Calculations on AgCrS$_{2}$ in R3m, no. 160 with DFT (PBEsol) yield an enthalpy of formation of -0.47 eV per atom.